Calculated properties

r2SCAN meta-GGA predicts that Al₃Sb₂As [Cmcm] (-1.2% axial strain in the [001] direction) has a longest distance from As to its first shell of neighbours of 2.762 Å and a mean transverse strain of 0.340 %.